formula & case & theory & nearest-neighbour distance from the molecule's Cl to surface Ru [Å] & vertical position of the precursor's Mo atom relative to the topmost non-hydrogen atom of the unperturbed layer, positive above [Å] & net Bader charge on the adsorbed molecule [e] \\
\hline
bare Ru(0001) slab & MoCl5 adsorbed on a full inhibitor layer of acetylacetone (enol) (bound by Hacac → C5H7O2* + ½ H2; 2.5 per nm²), less one molecule per cell,, 1.57 nm² supercell & r2SCAN+rVV10 & 2.41 & 0.8 & -1.21 \\